formula; space group; case; functional; remark; E_f [eV/atom]
orthorhombic Al3BCPt3; Amm2, No. 38; -; PET-OMat-S (machine-learned potential); -; 0.18
hexagonal Co-Pd compound CoPd; P-6m2, No. 187; -; LAK; doubtful: it includes the strain energy of another functional's geometry; 0.16
tetragonal Er-Zr-Fe-Zn compound ErZrFe2Zn; P4_2/mnm, No. 136; -; DFT (PBE); -; -0.10
orthorhombic ordered Mg0.4Cd0.6O; Imm2, No. 44; -; r2SCAN meta-GGA; -; -1.85
monoclinic yttrium cobalt carbide (Y8Co5C12); C2/m, No. 12; -; DFT (PBE); -; -0.29
Hf4ZrN5; R-3m; -; DFT-LDA; doubtful: it includes the strain energy of another functional's geometry; -2.21
tetragonal strontium ruthenium niobium oxide (Sr2RuNbO6); I4/m, No. 87; -; revPBE; -; -2.47
tetragonal lead tin hafnium oxide (Pb2SnHfO6); P4mm, No. 99; -; DFT (PBEsol); -; -2.02
monoclinic ordered Sn0.3125Ge0.0625Si0.625; P2, No. 3; -; DFT (PBEsol); -; 0.12
HfWO5; I4mm; -; r2SCAN meta-GGA; doubtful: it includes the strain energy of another functional's geometry; -2.79
monoclinic ordered Sn0.5Si0.5O2; P2, No. 3; -; BLYP; -; -1.88
hexagonal Sc-Ti-W compound ScTi6W; P-6m2, No. 187; -; DFT-LDA; -; 0.10
tetragonal Pt-Ni-Ga compound PtNiGa2; P4/mmm, No. 123; -; PET-OMat-S (machine-learned potential); -; -0.40
SnGe3; R3m; -; PET-OMAD-S (machine-learned potential); -; 0.05
RuNiAl2; P4/mmm; -; MACE-MPA-0 (machine-learned potential); -; -0.72
monoclinic Ge3Si2Sn; Cc, No. 9; -; LAK; -; 0.07
rhombohedral Ge5Si9; R3m, No. 160; -; RPBE; doubtful: it includes the strain energy of another functional's geometry; 0.06
rhombohedral LiSbTe2; R-3m, No. 166; -; DFT-LDA; -; -0.46
monoclinic ordered W0.5Mo0.5SeTe; Pm, No. 6; -; DFT-LDA; doubtful: it includes the strain energy of another functional's geometry; -0.28
ScSe2TaTe2; -; sheet; PET-MAD-S 1.6 (machine-learned potential); -; -1.00
trigonal GaGe2SbTe5; P3m1, No. 156; -; LAK; doubtful: it includes the strain energy of another functional's geometry; 0.02
ScInAl2N4; Imma; Imma order with 62% unlike pairs; SevenNet-l3i5 (machine-learned potential); -; -0.88
trigonal copper bismuth gallium oxide (Cu2BiGaO4); P-3m1, No. 164; -; DFT-LDA; -; -1.17
orthorhombic CN2NbZr2; Immm, No. 71; -; DFT (PBE); -; -1.31
Al2Ir; P4/mmm; -; WC; -; -0.64
HfWN2; P-3m1; -; MACE-MPA-0 (machine-learned potential); -; -0.72
hexagonal lithium gold niobium oxide (Li2AuNbO4); P-6m2, No. 187; -; DFT (PBE); doubtful: it includes the strain energy of another functional's geometry; -1.54
trigonal ordered MoS0.5Se1.5; P-3m1, No. 164; 20% unlike-species pairs, P-3m1 ordering; DFT-LDA; doubtful: it includes the strain energy of another functional's geometry; -0.78
orthorhombic indium lithium sulfide (InLiS); Pma2, No. 28; -; PET-MAD-S 1.6 (machine-learned potential); doubtful: it includes the strain energy of another functional's geometry; -0.76
monoclinic lead bismuth tantalum sulfide (Pb2BiTaS6); C2/m, No. 12; -; DFT (PBE); -; -0.53
orthorhombic copper gallium silicide (Cu6GaSi); Pmm2, No. 25; -; PET-OMAD-S (machine-learned potential); -; -0.13
trigonal scandium gallium aluminum nitride (ScGa4AlN6); P3m1, No. 156; -; PET-OMAD-S (machine-learned potential); -; -0.91